compound, space group, system, theory, result, experiment
CaEu4O5, I4/m, -, PBE+U, formation energy from the elements -3.09 eV per atom, -
CO4Si, P21, -, WC, conduction-band effective mass 0.82 m₀, -
HfN2Zr, P-6m2, -, LDA, mean atomic volume 11.4 Å3/atom, -
NiSi4Ta3, Pm, -3% biaxial strain in the (001) plane, PBEsol, mean atomic volume 14.3 Å3/atom, -
tetragonal C2Y, -, -, optB88-vdW, N(E) within ~0.2 eV of E_F 0.252 states/eV per atom; mean Fermi velocity ⟨v_F⟩ 9.460 10⁵ m/s, -
LuGaO3, C2/m, -, WC, mean atomic volume 12.1 Å3/atom, -
Co6NbTa, P4/mmm, at 4 GPa, PET-OMAD-S (machine-learned potential), mean atomic volume 11.3 Å3/atom, -
GeNi2Si, P21/m, -, MACE-MPA-0 (machine-learned potential), min. optical phonon freq. at Γ (imag. as negative) 121.8 1/cm, -
GeHf2O8Ta, Pmm2, at 3 GPa, PBEsol, lattice constant a 3.501 Å; b lattice parameter 3.501 Å; c 10.27 Å; crystallographic density D_x 9.739 g/cm3; mean nearest-neighbor separation 2.002 Å; shortest O nearest-neighbour distance 1.937 Å, -
SSe3VW, P3m1, +1% biaxial strain in the (0001) plane, PBE, N(E) within ~0.2 eV of E_F 0.177 states/eV per atom; spin polarisation of the electronic states near the Fermi level -38.14 %; maximum site-projected spin moment 1.117 μ_B, -
Al3Co2NbTi2, Pmm2, -, PBE, lattice constant a 4.029 Å; b lattice parameter 4.041 Å; c 7.195 Å; crystallographic density D_x 5.492 g/cm3; mean nearest-neighbor separation 2.590 Å; shortest Nb nearest-neighbour distance 2.602 Å, -
HTaV, Cm, -, optB88-vdW, N(E) within ~0.2 eV of E_F 0.640 states/eV per atom; mean Fermi velocity ⟨v_F⟩ 4.350 10⁵ m/s, -
α-CaF2, -, -, PBE+D3(BJ), calculated E_g 7.25 eV, band gap = 12.0 eV (approximate value)
AlGaNP, P3m1, at 6 GPa, PET-OMat-S (machine-learned potential), min. optical phonon freq. at Γ (imag. as negative) 61.48 1/cm, -
AgIn2, R3m, -, PBE, N(E) within ~0.2 eV of E_F 0.426 states/eV per atom, -
CdO3Zn2, Cmc21, -2% biaxial strain in the (001) plane, PBE, elastic strain energy 5.910 meV/atom; mean in-plane stress σ_∥ (positive = tensile) -3.417 GPa, -